First-principles data

crystalline InGaZnO4 (R3m) containing 4.9×10²⁰ cm⁻³ of substitutional Sb on 4% of the Zn positions (non-SOC calculation, crystal with distinct Ga and Zn layers, ordered array of charge-neutral dopants, local symmetry Cs, undoped lattice constants from r2SCAN) was studied in r²SCAN (remark: not checked against measurements), where its theoretical Ē(Sb s, gap) − EV equals 1.22 eV, its theoretical onset of the Sb s impurity band in the band gap, measured from the valence band top equals 1.17 eV, its theoretical upper edge of the Sb s impurity band in the gap, above the VBM equals 1.25 eV, its occupancy of the Sb s gap level equals 100 % and its Sb-atom weight of the Sb s gap level equals 28 %.